Calculated properties

formula	space group	system	method	remark	result
SrGe₂Te₃	P-3m1	-	rVV10+SOC	-	θD from elastic constants 235.8 K
Li₃NbS₂Se₂	Cmm2	-	PBEsol	-	θD from elastic constants 167.8 K
Li₂MgCdSb₂	P-4m2	-	r2SCAN	-	θD from elastic constants 282.4 K
Sr₂AsBr	R-3m	-	BEEF-vdW	-	θD from elastic constants 210.1 K
VTi₂Si₂C₅	P3m1	-	PBEsol	-	θD from elastic constants 604.5 K; spin polarisation in the vicinity of the Fermi level 7.79 %
Al2Te3	Imm2	on the lattice of Ga2Te3	PBEsol	-	θD from elastic constants 207.7 K
ZrNb₂Mn	P4/mmm	-	vdW-DF2	-	θD from elastic constants 288.4 K
BaSrCaLaTe4	P2/m	-	r2SCAN	-	θD from elastic constants 210.5 K
Ta₅Nb₄	Fmmm	-	PBEsol	-	θD from elastic constants 263.4 K
TaMoN₂	Pmma	-	PBEsol	-	θD from elastic constants 594.3 K
Pd5Ga	Pmmn	-	PBEsol	-	θD from elastic constants 252.6 K
ordered Cs₀.₅K₁.₅S	P-4m2	at the lattice parameters of CsRb₃S₂	PBEsol	-	θD from elastic constants 157.8 K
ScAl6BN8	P3m1	-	PBEsol	-	θD from elastic constants 541.0 K
U2Nb	P6/mmm	-	PBEsol	-	θD from elastic constants 324.8 K
CuCoSnSe4	Imma	-	r2SCAN	-	θD from elastic constants 302.8 K
Cs₂MnBr₄ (cesium tetrabromomanganate(II))	I4/mmm	-	HISS	not the ground state	θD from elastic constants 133.9 K
Ba2UCoO6	Fm-3m	-	PBEsol	-	θD from elastic constants 356.2 K
Cd₂PbO₄	Pbam	-	r2SCAN	-	θD from elastic constants 312.7 K
TaRh₂B₄	Immm	at the lattice parameters of TaCo₂B₄	r2SCAN	-	θD from elastic constants 748.1 K
Al2BNP2	Cm	-	SevenNet-l3i5 (machine-learned potential)	-	θD from elastic constants 580.8 K
TaAg	P4/mmm	-	r2SCAN	-	θD from elastic constants 244.0 K
Co₂MnAl₄	I4mm	-	r2SCAN	not the ground state; doubtful	θD from elastic constants 542.9 K
Mg₂CdZn₂O₅	I-4m2	-	PBEsol	-	θD from elastic constants 386.5 K
KBaAs	P-62m	-	PBEsol	-	θD from elastic constants 191.2 K